Computed values

Q: What does HSE06 ΔSCF on r2SCAN geometries give for an O atom (neighbours Ga at 1.84 Å (which has 4 O), Ga at 1.89 Å (4 O), In at 2.25 Å (4 O), Zn at 2.44 Å (4 O); 2.61 Å from the defect) at an O vacancy holding two H (charge 0; as two H on metals; the missing O was bonded to 2 In and 1 Zn; nearest metals In at 2.1 Å, In at 2.5 Å, Zn at 2.5 Å, Zn at 2.6 Å and Zn at 3.7 Å) in InGaZnO4 in a low-density amorphous state at 4.75 g/cm³ (remark: not checked against measurements; a learned potential made the glass)?
A: The E_B(O 1s) − ⟨E_B(O 1s, defect-free film)⟩ is 0.02 eV.

Task: estimate the LAK ΔSCF on r2SCAN geometries result for an O atom (of a hydroxyl; neighbours In at 2.17 Å (which has 5 O), In at 2.23 Å (6 O); H at 0.991 Å; 0.99 Å from the defect) at interstitial H (charge -1; as a hydroxyl; nearest metals In at 2.6 Å, In at 2.8 Å, Ga at 2.9 Å, Ga at 3.0 Å and Ga at 3.4 Å) in amorphous oxide of In and Ga in the atomic ratio 1:2 (remark: a learned potential made the glass; metals trap two of the electrons, and in HSE06 such forms are almost never as stable as charge +1; without the cell's charged background, about 0.2 eV higher per unit of positive charge).
Answer: E_B(O 1s) − ⟨E_B(O 1s, defect-free film)⟩ 0.30 eV